DFT results

At the PBE+U level, Gd2Fe3Si6 [#65] shows a formation energy per atom of -0.37 eV/atom.

At the GGA-PBE level, ZrSiC2 [#186] shows a formation energy per atom of -0.04 eV/atom.